Simulation summary

amorphous indium zinc oxide with an atomic In:Zn ratio of 2:1, In atom (with a share of the trapped electrons; neighbours O at 2.21, 2.22, 2.25 and 2.36 Å; nearest metal Zn at 2.72 Å; 1.84 Å from the defect) at an O vacancy with one H 3.8 Å away (charge -1; as H on metal; the missing O was bonded to 3 In and 1 Zn; the metals nearest to the vacant site are Zn at 1.8 Å, In at 1.8 Å, In at 2.2 Å, Zn at 2.9 Å and In at 3.2 Å) by HSE06 ΔSCF on r²SCAN geometries (remark: not checked against measurements; a learned potential made the glass; it may ionize in a larger cell; metals trap two of the electrons, and in HSE06 such forms are almost never as stable as charge +1; without the cell's charged background, about 0.2 eV higher per unit of positive charge) -> In 3d chemical shift in binding energy, referenced to the average of all In sites in the defect-free film -0.26 eV